1. monoclinic La₂GeSiO₇ (Cm, monoclinic): SevenNet-l3i5 (machine-learned potential) volume 15.6 Å³ per atom
2. antimony telluride (Sb₂Te₃), 2D form, -3% biaxial strain in its plane: HSE06 electron affinity 3.58 eV
3. orthorhombic ordered SrHf₀.₅Ti₀.₅O₃ (Amm2, orthorhombic), +1.5% biaxial strain in the (001) plane, other dimensions held: LDA electron effective mass 2.66 electron masses
4. Mg5Zn3S8 (R3m): MACE-MPA-0+D3(BJ) (machine-learned potential) volume 16.6 Å³ per atom
5. monoclinic ordered Cd₀.₇₅Zn₀.₂₅Te₀.₅Se₀.₅ (Pm, monoclinic), -0.75% biaxial strain in the (001) plane: PBE computed smallest direct gap 0.465 eV
6. rhombohedral Hg₆ZnSeTe₆ (R3m, rhombohedral): Stillinger-Weber (force field) lowest optical phonon at the zone centre (negative if imaginary) 16.84 cm⁻¹
7. orthorhombic NbMo (Cmm2, orthorhombic): r2SCAN volume 16.7 Å³ per atom
8. monoclinic SnPtS₂Se₂ (P2/m, monoclinic): PBE+D3(BJ) lattice constant a 5.421 Å, lattice constant b 3.735 Å, lattice constant c 6.407 Å, density 6.860 g/cm³, mean distance to the nearest neighbour 2.479 Å, β of the conventional cell 91.07 °